DFT results

[RPBE on r2SCAN geometries] CoSi2 (space group Fm-3m), chromium in an interstitial position: Cr site moment, m(Cr) = 1.49 Bohr magnetons